compound  space group  functional  result
Al2Co  P4/mmm  DFT-PBEsol  DOS near EF (about ±0.4 eV) 0.448 states/eV per atom; Hill shear modulus 79.23 GPa; E_VRH 198.0 GPa; highest Γ-point phonon frequency of the simulation cell 417.4 cm^-1; intraband plasma frequency ωp (isotropic average) 5.908 eV; free-carrier plasma energy in the ab plane 6.467 eV
La3Sn  Pm-3m  DFT-HSE06  DOS near EF (about ±0.4 eV) 0.946 states/eV per atom
D019 MoRh3  -  DFT-HSE06  DOS near EF (about ±0.4 eV) 0.609 states/eV per atom; highest Γ-point phonon frequency of the simulation cell 238.3 cm^-1
YFe2Al2C  P4/mmm  DFT-PBEsol  DOS near EF (about ±0.4 eV) 0.548 states/eV per atom; highest Γ-point phonon frequency of the simulation cell 734.4 cm^-1